DFT results

Compound & Symmetry & Functional & Result \\
\hline
hexagonal ScS (scandium monosulfide) & No. 194 & optB88-vdW & density of states within about 0.2 eV of the Fermi energy 0.612 states/eV per atom; average Fermi velocity 3.603 10⁵ m/s \\
tetragonal ZrVB2 & No. 123 & r2SCAN & density of states within about 0.2 eV of the Fermi energy 0.362 states/eV per atom; average Fermi velocity 6.607 10⁵ m/s \\
trigonal Ti2MoCN2 & No. 156 & LDA & density of states within about 0.2 eV of the Fermi energy 0.466 states/eV per atom \\
cubic TaW3 & No. 221 & TPSS & density of states within about 0.2 eV of the Fermi energy 1.356 states/eV per atom; average Fermi velocity 3.690 10⁵ m/s \\